Calculated properties

| Compound | Case | Method | Result |
|---|---|---|---|
| Sc-substituted Pbca Hf0.25Zr0.75O2 (antipolar orthorhombic), Sc/(all cations) = 6.25%, compensating O vacancy site fraction = 1.56% | relaxed lattice parameters and positions (zero stress), one Zr23Hf7Sc2O63 SQS, no configurational averaging | r2SCAN+rVV10 | mean Bader charge of Sc 2.11 e; mean Bader charge of Zr 2.69 e; mean Bader charge of Hf 2.72 e; mean Bader charge of O -1.35 e |
| polar orthorhombic (Pca21) ZrO2 with Sc on 6.25% of the cation sites and W on 3.12% of the cation sites | stress-free, one quasi-random Zr29Sc2WO64 cell | r2SCAN+rVV10 | mean Bader charge of Sc 2.13 e; mean Bader charge of Zr 2.69 e; mean Bader charge of W 3.14 e; mean Bader charge of O -1.33 e |